At the r²SCAN level, Hf2FeAu (P4/mmm) shows a colour CIELAB (L*) of 73, a colour CIELAB (a*) of 1, a colour CIELAB (b*) of -2 and a colour CIELAB (C*) of 3.
At the r²SCAN level, La4AuZn (Pnma) shows a net moment of 0.08 μB/atom.
At the r²SCAN level, CeUSbN2 (I4mm) shows an electrons per atom (filled shells, Ce 5d) of 1.8, a band centre from the Fermi level (filled shells, Ce 5d) of -3.51 eV, an electrons per atom (filled shells, Ce 4f) of 1.0, a band centre from the Fermi level (filled shells, Ce 4f) of -1.56 eV, an electrons per atom (filled shells, U 6d) of 2.0 and a band centre from the Fermi level (filled shells, U 6d) of -3.88 eV.
According to r²SCAN+U, MnCd$_2$Tl$_3$F$_9$ (P$\bar{3}$m1, no. 164) has an energy above hull of 3 meV/atom, a density of 7.15 g/cm³ and a formation energy with spin-orbit coupling of -2.331 eV/atom.
At the r²SCAN+rVV10 level, Sr6Bi3Sb (P21/c) shows a field gradient Vzz (Sb) of 8.15 ×10²¹ V/m², a field gradient's asymmetry (Sb) of 0.78, a quadrupole coupling size (Sb) of 107 MHz and a highest NQR line (Sb) of 29.4 MHz.
According to r²SCAN+U, MnAsO$_4$·H$_2$O (C2/c, no. 15) has an electron density of states mass of 5.3 m_e, an effective density of conduction states at 300 K of 3.1e+20 per cm³, a distance to the next conduction band of its spin of 0.00 eV, a hole mass of 9.3 m_e, a hole density of states mass of 10 m_e and an effective density of valence states at 300 K of 8.2e+20 per cm³.
According to r²SCAN+rVV10, ThRb$_2$Br$_2$Cl$_4$ (I4/mmm, no. 139) has a quadrupole coupling size (Th) of 1045 MHz, a highest NQR line (Th) of 314 MHz, a field gradient Vzz (Br) of 0.99 ×10²¹ V/m², a field gradient's asymmetry (Br) of 0.00, a quadrupole coupling size (Br) of 7.35 MHz and a highest NQR line (Br) of 3.68 MHz.
At the r²SCAN level, Zn$_2$AuMg$_8$ (C2/m, no. 12) shows a states at the Fermi level per eV per atom of its element (Au 5d) of 0.028 and a states at the Fermi level per eV per atom of its element (Zn 3d) of 0.004.
At the r²SCAN level, Sn$_4$NiBa$_3$ (Pmmn, no. 59) shows an absorption of a small sphere in water (400 to 700 nm) of 15 μm²/μm³ and an absorption of a small sphere in water (700 to 1350 nm) of 6.6 μm²/μm³.
According to r²SCAN+rVV10, Sn$_2$Bi$_2$S$_5$ (P$\bar{3}$m1, no. 164) has a shear modulus of 24.2 GPa, a Young's modulus of 60.6 GPa, a Poisson ratio of 0.26, a density of 5.94 g/cm³, a hydrostatic bulk modulus of 38.8 GPa and a universal anisotropy index of 1.3.
At the HSE06 level, IrInO$_4$ (P2$_1$/c, no. 14) shows an electron mass in the lightest direction of 0.78 m_e, an electron density of states mass of 3.3 m_e, an effective density of conduction states at 300 K of 1.5e+20 per cm³, a hole mass of 1.5 m_e, a hole mass in the lightest direction of 1.1 m_e and a hole mass in the heaviest direction of 2.2 m_e.
According to r²SCAN+U shifted to the HSE06 gap, UCeBa$_2$O$_6$ (C2/m, no. 12) has a refractive index at 589 nm (along b) of 1.98, a refractive index at 589 nm (nearly perpendicular to the bc plane) of 1.99 and a refractive index at 589 nm (at 6° from c) of 2.01.
At the r²SCAN level, ZnPd$_2$Ti (Pmmn, no. 59) shows an elastic constant (C11) of 285 GPa, an elastic constant (C12) of 95.5 GPa, an elastic constant (C13) of 122 GPa, an elastic constant (C22) of 280 GPa, an elastic constant (C23) of 131 GPa and an elastic constant (C33) of 275 GPa.
At the r²SCAN level, ZrSc$_6$Y (P$\bar{6}$m2, no. 187) shows a width of hyperbolic range of 0.00 eV and a mean interband ε2 from 800 to 2500 nm of 27.
At the r²SCAN level, cubic tetranickel nitride shows a states at the Fermi level of 0.89 per eV per atom.
According to r²SCAN, YCoAl3 (Pnma) has a colour CIELAB (L*) of 73, a colour CIELAB (a*) of -3, a colour CIELAB (b*) of -5 and a colour CIELAB (C*) of 5.
According to HSE06, Pu$_4$KCl$_{12}$ (Im$\bar{3}$, no. 204) has a calculated gap of one spin of 7.16 eV.
According to r²SCAN, Pt$_6$La$_2$GeB (I4mm, no. 107) has a unscreened plasma energy of free electrons of 3.81 eV, a least unscreened plasma energy over polarisations of 3.23 eV, a lowest plasmon of 12.83 eV, a plasmonic quality −ε1/ε2 at 633 nm of 0.22, a sunlight absorbed by an opaque piece of 42 % and a daylight through a 10 nm film of 22 %.
According to r²SCAN, Zr$_2$Mg$_2$Sc (I4/mmm, no. 139) has a volume of 22.8 Å³/atom.
At the r²SCAN level, K4PdO4 (I4/m) shows a reflectance (450 nm) of 9 %, a reflectance (550 nm) of 11 %, a reflectance (633 nm) of 21 % and a reflectance (650 nm) of 17 %.
According to r²SCAN+rVV10, Nd(HSeO$_3$)(SeO$_3$)·2H$_2$O (P2$_1$2$_1$2$_1$, no. 19) has a nearest neighbours (H–O) of 0.97 Å, a nearest neighbours (Se–O) of 1.68 Å and a nearest neighbours (Nd–O) of 2.38 Å.
At the r²SCAN+rVV10 level, Cs2TlAcCl6 (P21/c) shows a nearest neighbours (Ac–Cl) of 2.86 Å, a nearest neighbours (Tl–Cl) of 3.11 Å and a nearest neighbours (Cs–Cl) of 3.44 Å.
According to r²SCAN, Cu$_2$Sc$_2$P$_3$ (C2/m, no. 12) has a nearest neighbours (P–P) of 2.23 Å, a nearest neighbours (Cu–P) of 2.28 Å and a nearest neighbours (Sc–P) of 2.61 Å.
At the r²SCAN level, MnYbGe (Pnma, no. 62) shows a nearest neighbours (Mn–Ge) of 2.61 Å and a nearest neighbours (Yb–Ge) of 3.00 Å.